Simulation summary

Calculations on neutral antisite Al on the Ba sublattice in AlGaAu2Ba in I-4m2 (25-atom cell) with SOGGA11 yield a DOS within ~0.4 eV of E_F of 0.463 states/eV per atom.

With r2SCAN+rVV10, we obtain for Li at the Ta position in rhombohedral double perovskite TaBiBa2O6 (1 in 4) (remark: doubtful: the moment doesn't fit the electron count, so bands are partly filled on this k-mesh) a total magnetic moment per cell of 1.482 μB and a maximum local spin moment of 0.150 μB.

With HSE06, we obtain for the (10-10) surface of Pd6SiSb2 in P-62m (18.1 Å film) (remark: doubtful: it includes the strain energy of another functional's geometry) an E_surf of 0.81 J/m^2.

Calculations on the (001) facet of Pd2Co in Immm (8.1 Å film) with PBEsol+SOC yield a net magnetic moment μ of 0.94 μ_B/atom.

With HSE06, we obtain for the (10-10) facet of ZnCdMgSe3 in P63mc (3.6 Å film) a calculated band-gap energy of 3.08 eV.

Calculations on the (10-10) facet of Ga3IrMg3Ge2 in P-62m (11.8 Å film) with r2SCAN yield an E_surf of 0.79 J/m^2.

Calculations on the (10-10) surface of CmCl3 in P63/m (19.1 Å film) with BEEF-vdW yield a net magnetic moment μ of 1.75 μ_B/atom.

Calculations on a neutral K-site vacancy (site 2 of 2) in RuK4N6O12 in R-3 (46-atom cell, from the pure elements) with PBEsol yield a defect formation energy of 4.22 eV.